{"formula": "wurtzite AlN with Zn on 16.7% of the cation sites and Zr on 16.7% of the cation sites", "case": "(0001) film at 0% biaxial strain, one quasi-random Al32Zn8Zr8N48 cell, uniform polarization reversal through the layered hexagonal structure", "xc": "r²SCAN", "remark": "not checked against measurements", "barrier height for polarization switching [meV per formula unit]": 317.7, "total energy change on polarization reversal with the dopant configuration frozen [meV per formula unit]": -7.8, "half the switched polarization along c [μC cm⁻²]": 119.0}
{"formula": "vacancy-compensated Ga-doped Pca2₁ ZrO2, Ga on 6.25% of cation sites and vacancies on 1.56% of O sites", "case": "(111) epitaxial film, biaxial strain of 0%, alloy modelled by one Zr30Ga2O63 SQS, spatially uniform switching where the spacer layers turn polar and the polar layers turn into spacers", "xc": "GGA-PBEsol", "remark": "not checked against measurements", "barrier height for polarization switching [meV per formula unit]": 30.0, "total energy change on polarization reversal with the dopant configuration frozen [meV per formula unit]": 21.0, "half the switched polarization along c [μC cm⁻²]": 44.7}
{"formula": "polar orthorhombic (Pca21) ZrO2 with La on 6.25% of the cation sites and W on 3.12% of the cation sites", "case": "stress-free, one quasi-random Zr29La2WO64 cell, uniform polarization reversal with the polar and spacer layers swapping roles", "xc": "HSE06 on r²SCAN+rVV10 geometries", "remark": "not checked against measurements", "barrier height for polarization switching [meV per formula unit]": 25.2}
{"formula": "vacancy-compensated La-doped Pca2₁ Hf0.25Zr0.75O2, La on 12.5% of cation sites and vacancies on 3.12% of O sites", "case": "stress-free, one Zr21Hf7La4O62 SQS, most favourable unconstrained ferroelectric reversal path identified in a cell of 32 f.u.", "xc": "r²SCAN+rVV10", "remark": "not checked against measurements; the polar phase is strongly distorted", "barrier height for polarization switching [meV per formula unit]": 59.1}